Computed values

rhombohedral indium gallium zinc oxide (InGaZnO4) in R3m, No. 160, (0001) biaxial strain, ε∥ = +2%, ε⊥ = 0; PBEsol (remark: doubtful); orientationally averaged effective hole mass (harmonic average) 0.956 m_e